Computed values

Calculations on the reaction N-H* + HfCl4 → N-HfCl3* + HCl at a full inhibitor layer of acetic acid (bound by AcOH + NH2* → C2H3O2* + NH3; 4.3 per nm²), less one molecule per cell, on a-Si3N4 with an areal density of 4.3 per nm² for NH2 and 4.3 per nm² for NH (simulation cell cross-section 1.16 nm²) with r2SCAN+rVV10 (remark: one patch of a glass that a learned potential made; the slab has a lower form) yield a Bader charge of the reacting N atom at the transition state of -2.15 e, a Bader charge of the reacting H atom at the transition state of 0.37 e, a Bader charge of the reacting Hf atom at the transition state of 2.53 e and a Bader charge of the reacting Cl atom at the transition state of -0.39 e.